{"compound": "Cu4TiS4", "space_group": "P-43m", "method": "DFT (r2SCAN)", "net spin moment [μB/atom]": 0.0}
{"compound": "PmCuOSe", "space_group": "P4/nmm", "method": "hybrid DFT (HSE06)", "remark": "4f levels left out", "calculated minimum direct energy gap [eV]": 2.64}